DFT results

| formula | system | theory | remark | neutral HfF<sub>4</sub> removal energy at frozen geometry [eV] |
|---|---|---|---|---|
| amorphous HfO<sub>2</sub> with 6.7 OH per nm², then with OH replaced by F at 6.7 per nm² | recoil ejection of HfF4 from the surface, HfF<sub>4</sub> kicked as a unit along the outward surface normal, shared ligands included, bound by 2 Hf-O and 3 F-Hf bonds, Hf 1.90 Å below the topmost atom, 1.19 nm² supercell, T = 0 K | RPBE on r2SCAN geometries | not checked against measurements; a learned potential made the glass | 10.24 |